DFT results

When a (111) slab of Sc5Se2 in C2/c is calculated with DFT-r2SCAN, the surface energy σ is 1.06 J/m^2.
When a (001) slab of Sr2ZnTeO6 in C2/m is calculated with DFT-r2SCAN, the surface energy σ is 1.12 J/m^2.